DFT results

Q: What does HSE06 + spin-orbit coupling give for n-type carriers in h-BN-type MgO?
A: The highest power factor over relaxation time (300 K) is 2.6 ×10¹⁰ W/(m K² s), the highest power factor over relaxation time (600 K) is 7.1 ×10¹⁰ W/(m K² s) and the highest power factor over relaxation time (900 K) is 13 ×10¹⁰ W/(m K² s).